Li4Cd3Ga (P-4m2) | r2SCAN+rVV10 | cell volume per atom 17.2 Å^3/atom
Cs₃NbTeS₃ (Pm) | r2SCAN+rVV10 | cell volume per atom 38.1 Å^3/atom
VGe₂ (I4/mmm) | DFT (r2SCAN) | cell volume per atom 14.5 Å^3/atom
Ca₉In₁₀Ge₁₂O₄₈ (F222) | DFT (r2SCAN) | cell volume per atom 12.6 Å^3/atom